Simulation summary

- C2 Ti3 V1 [P63/mmc, #194], neutral vanadium on the titanium site (6-fold site), 48-atom supercell, referenced to the pure elements: DFT-PBEsol (remark: doubtful: the cells may differ in a second way, such as a distortion that only some of them made, so their differences needn't come from the stated change) defect formation energy 0.32 eV
- Ba3 O9 Sc2 W1 [P-3m1, #164], neutral hydrogen interstitial (H_i), 30-atom supercell, referenced to the pure elements: DFT (r2SCAN) defect formation energy 1.41 eV
- Sn4S3Se3Te2 [Pm], neutral Sn vacancy (next to 2 S and 4 Se), 24-atom cell, from the pure elements: r2SCAN+D3(BJ) (remark: doubtful: a reported test of magnetic order or of stability may not show what is said of it) defect formation energy 3.54 eV
- FeCo8Ni3 [P-31m], neutral Fe-on-Ni antisite (site 1 of 2), 36-atom cell, from the pure elements: DFT (r2SCAN) defect formation energy -0.04 eV
- Pd2 Pt9 Ti1 [P4/mmm, #123], neutral palladium-site vacancy (V_Pd), 24-atom supercell, referenced to the pure elements: DFT-PBEsol defect formation energy 1.00 eV
- As2 Fe1 Nb6 [P31m, #157], neutral arsenic-site vacancy (V_As), 27-atom supercell, referenced to the pure elements: hybrid DFT (HSE06) (remark: doubtful: it includes the strain energy of another functional's geometry) defect formation energy 3.77 eV
- InGa2P2Sb [Cm], neutral P-on-In antisite, 36-atom cell, from the pure elements: r2SCAN+D3(BJ)-ATM (remark: doubtful) defect formation energy 2.60 eV
- MgRh3B [Amm2], neutral B interstitial, 30-atom cell, from the pure elements: hybrid DFT (HSE06) (remark: doubtful: it includes the strain energy of another functional's geometry) defect formation energy -0.49 eV
- Y4AgSeS2 [P2/m], neutral Se-on-S antisite (site 1 of 2), 32-atom cell, from the pure elements: r2SCAN+SOC (remark: doubtful: it includes the strain energy of another functional's geometry) defect formation energy 0.54 eV
- As1 B1 Ga1 P1 [R3m, #160], neutral phosphorus-site vacancy (V_P), -1.2% biaxial epitaxial strain on (0001) (ordered-phase indexing), 28-atom simulation cell, elemental phases as reference: DFT (LDA) defect formation energy 1.80 eV
- C1 Ge6 Si7 [R3, #146], neutral fluorine interstitial (F_i), 28-atom supercell, referenced to the pure elements: WC (remark: doubtful: it includes the strain energy of another functional's geometry) defect formation energy -1.69 eV
- Ba1 Sn5 Te6 [C2/m, #12], neutral tellurium-site vacancy (V_Te) (site 2 of 2), 36-atom supercell, referenced to the pure elements: r2SCAN+SOC (remark: doubtful: it includes the strain energy of another functional's geometry) defect formation energy 1.66 eV
- c-Zr3N4 [I-43d], neutral N vacancy, 28-atom cell, Zr-rich: PET-MAD-S 1.6 (machine-learned potential) defect formation energy -0.17 eV
- Al5 N6 Sc1 [P3m1, #156], neutral aluminum-site vacancy (V_Al) (site 3 of 5), 48-atom supercell, referenced to the pure elements: DFT-PBEsol (remark: doubtful) defect formation energy 9.19 eV
- Al3 Hf2 Ir1 [R-3m, #166], neutral iridium-site vacancy (V_Ir), 24-atom supercell, referenced to the pure elements: DFT (r2SCAN) defect formation energy 3.83 eV
- RuCu3Al6 [P3m1], neutral Cu interstitial, 40-atom cell, from the pure elements: r2SCAN+rVV10+SOC (remark: doubtful: it includes the strain energy of another functional's geometry) defect formation energy -0.46 eV
- Ni9 Sb2 Ti1 [P4/mmm, #123], neutral antimony on the titanium site (Sb_Ti), 48-atom supercell, referenced to the pure elements: MACE-MPA-0 (machine-learned potential) defect formation energy 1.46 eV
- S3 Se1 Ta1 W1 [Pm, #6], neutral hydrogen interstitial (H_i), 24-atom supercell, referenced to the pure elements: HSE06+D3(BJ) (remark: doubtful: it includes the strain energy of another functional's geometry) defect formation energy -0.40 eV
- Co1 Ir1 Si4 [P4/mmm, #123], neutral iridium-site vacancy (V_Ir), 24-atom supercell, referenced to the pure elements: DFT-PBEsol defect formation energy 2.98 eV
- NaCdSb [P4/nmm], neutral Cd vacancy, 24-atom cell, from the pure elements: PBEsol+D3(BJ) (remark: doubtful) defect formation energy 0.91 eV
- Mn5 Si1 [P-62m, #189], neutral silicon on the manganese site (Si_Mn) (next to 10 Mn and 2 Si), 36-atom cell, Mn-rich growth conditions: PET-OMat-S (machine-learned potential) defect formation energy 0.48 eV
- Al1 Ni8 [I4/mmm, #139], neutral nickel-site vacancy (V_Ni) (next to 1 Al and 11 Ni), 27-atom cell, Ni-rich growth conditions: DFT (r2SCAN) defect formation energy 1.76 eV
- Al3 W1 [Pmm2, #25], neutral tungsten on the aluminum site (W_Al) (site 2 of 3), 32-atom cell, W-rich growth conditions: hybrid DFT (HSE06) (remark: doubtful: it includes the strain energy of another functional's geometry) defect formation energy 0.56 eV
- rock-salt yttrium monoselenide [Fm-3m, #225], neutral yttrium-site vacancy (V_Y), 32-atom cell, Se-rich growth conditions: DFT-PBEsol defect formation energy -2.75 eV